formula & symmetry & system & method & cell volume per atom [Å³ per atom] \\
\hline
C1 Si1 Ti2 & No. 44 & - & r2SCAN+rVV10+SOC & 12.2 \\
Sc2 Se4 Sn1 & No. 12 & - & r2SCAN+SOC & 26.6 \\
Fe1 Ir2 Rh1 & No. 119 & pressurized to 6 GPa & DFT (r2SCAN) & 13.4 \\
GaAlB2As4 & Pm & - & DFT (r2SCAN) & 18.2 \\
Br3 Cl1 Fr6 H2 & No. 8 & - & PBE0+SOC & 45.6 \\
Mo1 W5 & No. 12 & - & PET-OMat-S (machine-learned potential) & 16.1 \\
Al4 Ni1 & No. 139 & - & DFT (PBEsol) & 14.4 \\
Cd3 Mg1 S3 Se1 & No. 8 & - & vdW-DF-C09 & 25.0 \\